According to TASK on r²SCAN geometries, β-Ga2O3 (space group C2/m) doped with 9.5×10²⁰ cm⁻³ Nb substituting for 2.5% of the Ga (periodic neutral impurity centers of C1h symmetry, 6 O in the first coordination shell, pristine r2SCAN lattice vectors, non-SOC calculation) (remark: not checked against measurements; its carriers are neither clearly free nor bound) has a mean energy of the minority-spin Nb d level in the conduction band (above the valence band edge) of 6.69 eV, a bottom of the minority-spin Nb d level in the conduction band (above the valence band edge) of 6.35 eV, a top of the minority-spin Nb d level in the conduction band (above the valence band edge) of 7.13 eV, an occupied fraction of the Nb d-derived minority-spin level inside the conduction band of 0.0 % and a share on Nb of the minority-spin Nb d level in the conduction band of 57 %.
At the TASK on r²SCAN geometries level, β-Ga2O3 (C2/m) with Nb on 8.33% of the Ga sites (3.2×10²¹ cm⁻³) (periodic array of neutral dopants, site beside 6 O, at the undoped r2SCAN lattice, site symmetry m, no spin-orbit coupling) (remark: not checked against measurements; dopant states pin the Fermi level, so the carrier count is an estimate) shows a mean energy of the minority-spin Nb d level in the conduction band (above the valence band edge) of 7.00 eV, a bottom of the minority-spin Nb d level in the conduction band (above the valence band edge) of 6.42 eV, a top of the minority-spin Nb d level in the conduction band (above the valence band edge) of 7.48 eV, an occupied fraction of the Nb d-derived minority-spin level inside the conduction band of 0.0 % and a share on Nb of the minority-spin Nb d level in the conduction band of 66 %.
At the HSE06 on r²SCAN geometries level, Nb-substituted SnO2 (P42/mnm, Sn-site dopant fraction x = 4.17%, N_Nb = 1.1×10²¹ cm⁻³) (neutral dopants in a periodic supercell, undoped r2SCAN lattice parameters, without SOC) (remark: not checked against measurements) shows a mean energy of the minority-spin Nb d level in the conduction band (above the valence band edge) of 6.03 eV, a bottom of the minority-spin Nb d level in the conduction band (above the valence band edge) of 5.73 eV, a top of the minority-spin Nb d level in the conduction band (above the valence band edge) of 6.55 eV, an occupied fraction of the Nb d-derived minority-spin level inside the conduction band of 0.0 % and a share on Nb of the minority-spin Nb d level in the conduction band of 60 %.